{"compound": "the gas-phase dissociative electron attachment e⁻ + NbF4(NHtBu) → NbF4 + NHtBu⁻", "method": "B2GP-PLYP-D3(BJ)//ωB97X-D3(BJ)", "remark": "not checked against measurements", "thermochemical threshold at 0 K [eV]": 2.75}
{"compound": "fluorinated rutile-type GeO2(110) bearing 5.6 terminal and 5.6 bridging F per nm², following O-to-F exchange of 0.9 O/nm² (2 F per O)", "system": "surface unit cell of 1.07 nm²", "method": "HSE06//r2SCAN+rVV10", "remark": "a rebuilt layer, which a real surface needn't reach; sensitive to the slab's thickness", "shift of the vacuum level from the unmodified surface, relative to the potential deep in the slab [eV]": -0.25}